Calculated properties

crystal, functional, remark, Gibbs energy of reaction at 300 °C and 1 bar [kJ/mol], Gibbs energy of reaction at 400 °C and 1 bar [kJ/mol]
silylation channel of the gas-phase BBr3 + SiH4 reaction leading to BBr2SiH3 + HBr, ωB97M-V//ωB97X-D3(BJ), not checked against measurements, 65.8, 63.5